Simulation summary

zincblende AlAs, interstitial oxygen atom (O_i), charge -2 | HSE06 hybrid DFT | onsite force constant Φii of the oxygen atom along any direction: 10.2 eV/Å²
SiCl* → Cl* + Si* on the Si-terminated (10-12) surface of TaSi2 | rev-vdW-DF2 (remark: not checked against measurements) | ΔE of reaction with adsorbates at infinite separation: -0.10 eV
cyclic CH2CH2CH2CH2CH2CH2 adsorbed on the Ni(111) surface | optB88-vdW//rev-vdW-DF2 (remark: the same calculation in rev-vdW-DF2 missed its lab check) | energy of adsorption (negative = exothermic): -0.72 eV | formation energy ΔEf with respect to gaseous CH4 and H2: 3.10 eV
H_i near the interfaces of the HfO2/SiO2/Si(001) stack, 0.7 Å into the Si from interface 1, the upper (001) face of Si against SiO2, bonded to 2 Si at charge +1, bonded to 1 Si at charge -1 | r2SCAN meta-GGA (remark: one site in one model; the same calculation in HSE06 missed its lab check) | U_eff (q = 0): 0.06 eV
aqueous species MoO3F2(H2O)²⁻, distorted octahedral, singlet | B3LYP-D4/C-PCM with no outer waters | bond distance d(O–H) for the H with the most positive atomic charge: 0.971 Å | vibrational zero-point energy: 94.9 kJ/mol | CN_Mo: 6
MoF* + H* → Mo* + HF* on Mo(111) | rev-vdW-DF2 (remark: this method missed its lab check; the saddle is only one stage's, and another may be higher; DFT didn't follow the whole path) | reaction barrier referenced to the separately adsorbed reactants: 1.97 eV
SiH3Cl* → SiH3* + Cl* on the Si-terminated NbSi2(10-12) surface | harmonic transition-state theory on optB88-vdW//rev-vdW-DF2 (remark: the same calculation in rev-vdW-DF2 missed its lab check on barriers) | log10 of the forward rate constant in s⁻¹ at 200 °C: 9.5 | log10 of the forward rate constant in s⁻¹ at 300 °C: 10.0 | log10 of the forward rate constant in s⁻¹ at 400 °C: 10.4 | log10 of the reverse rate constant in s⁻¹ at 300 °C, per site at unit coverages: 4.2 | log10 of the reaction probability per gas-surface collision at 300 °C: -0.1
PtAl in P213, stoichiometric crystal | PBEsol + transition-state theory with r2SCAN vibrations (remark: the same calculation in r2SCAN missed its lab check on diffusion in compounds; a lower path may exist) | Ea of the formula-unit net-transport diffusivity (not tracer) at 300 °C: 3.94 eV | common logarithm of the net-transport formula-unit diffusivity (not a tracer diffusivity) in cm²/s at 100 °C: -52.8 | common logarithm of the net-transport formula-unit diffusivity (not a tracer diffusivity) in cm²/s at 300 °C: -34.2 | common logarithm of the net-transport formula-unit diffusivity (not a tracer diffusivity) in cm²/s at 400 °C: -29.1